r2SCAN run on CdInO5As [C2/c] finished: principal component of the electric field gradient at the cadmium site = -19.9 ×10²¹ V/m², EFG asymmetry (Cd) = 0.68, principal component of the electric field gradient at the indium site = -22.7 ×10²¹ V/m², EFG asymmetry (In) = 0.12, magnitude of CQ(In) = 424 MHz, highest zero-field quadrupole resonance frequency of the In nuclei = 70.6 MHz
r2SCAN+U run on NpFeZn2O6 [P-1] finished: volume per atom = 12 Å3/atom
r2SCAN run on Al4AuPd3Sr2 [P-4m2] finished: unscreened intraband plasma energy = 4.79 eV, unscreened plasma energy (minimum over polarisation directions) = 3.81 eV, lowest plasmon frequency = 11.23 eV, −ε1/ε2 at 633 nm = 1.1, solar absorptance of an opaque sample = 26 %, daylight transmittance of a 10 nm film = 38 %
r2SCAN run on Pr3Mn4Sn4 [Immm] finished: number of 5d electrons per praseodymium atom in filled states = 2.3, occupied Pr 5d band center relative to the Fermi level = -2.13 eV, number of 3d electrons per manganese atom in filled states = 5.5, occupied Mn 3d band center relative to the Fermi level = -3.36 eV, number of 5s electrons per tin atom in filled states = 1.4, occupied Sn 5s band center relative to the Fermi level = -7.86 eV
r2SCAN run on Nb2CoS4 [Pnnm] finished: log-log slope of magnetic moment versus volume = 0.79, bulk modulus = 98.9 GPa
r2SCAN run on MnCr3 [P4/mmm] finished: net magnetic moment μ = 0.2 μB per atom
r2SCAN+rVV10 run on InZnCsCl4 [P2_1/m] finished: effective mass of electrons along the crystallographic a axis = 0.54 m_e, b-axis electron effective mass = 0.70 m_e, me* (⊥ ab) = 6.7 m_e
r2SCAN run on Sc5HfIn6 [Immm] finished: E_f = -0.5 eV per atom